Simulation summary

[PBEsol on r²SCAN+rVV10 geometries] unsupported (1̄01) nanosheet comprising 8 cationic layers of m-ZrO₂ (P21/c), H₂O adsorbed on both faces, 2 per 35 Å² on each (remark: not checked against measurements): E_rel w.r.t. monoclinic P21/c bulk and H₂O(g) at 0 K = 19.3 meV per cation